Simulation summary

compound & space group & method & density of states within about 0.4 eV of the Fermi level [states/eV per atom] \\
\hline
Ti3ZnC & R-3m & HSE06 & 0.420 \\